HfTaC$_2$ (No. 166) | DFT-PBEsol | formation enthalpy: -0.9 eV per atom
zeta′-Au$_5$Sn, neutral Au vacancy (next to 9 Au and 3 Sn), 24-atom cell, Au-rich | SCAN (remark: doubtful: it includes the strain energy of another functional's geometry) | E$_{form}$: 0.2 eV
ThNi$_2$B$_2$C (No. 139), Co atom occupying a Ni lattice site, 1 in 10 | MACE-MPA-0 (machine-learned potential) | substitution energy E$_{sub}$: 0.0 eV
hexagonal Mg4AsBr3Cl2 (No. 189), substitutional copper on the magnesium site (Cu(Mg)) (next to 2 As and 3 Br), doped with 12.5% copper | DFT-r2SCAN | cell length a: 7.493 Å | c-axis lattice parameter: 5.391 Å | mean dopant-site bond length (CN = 5): 2.592 Å | change in average atomic volume: -0.810 %
Bi$_4$AsTe$_4$Cl (No. 12) | PBE+D3(BJ) | formation enthalpy: -0.3 eV per atom
Pb2SSe (R-3m), (11-20) surface, 8.6 Å film | DFT-PBE | surface energy per unit area: 0.3 J/m²
pyrite-type palladium diselenide | DFT-r2SCAN | electronic DOS in a window of about ±0.4 eV centered on the Fermi energy: 0.554 states/eV per atom
TiVCo$_2$Si$_2$ (No. 11), (010) facet, 3.6 Å film | PET-OMat-S (machine-learned potential) | surface energy per unit area: 2.4 J/m²
ScInGaAl$_2$N$_5$ (No. 8) | AM05 (remark: doubtful: it includes the strain energy of another functional's geometry) | formation enthalpy: -0.9 eV per atom
LiAg$_2$ (No. 164) | PET-OMat-S (machine-learned potential) | mean atomic volume: 17 Å^3/atom
NaAg2Al3O6 (C2/m) | MACE-MPA-0 (machine-learned potential) | mean atomic volume: 11 Å^3/atom
H-phase Ti$_2$CS, neutral C self-interstitial, 32-atom cell, from the pure elements | DFT-PBEsol | E$_{form}$: 3.7 eV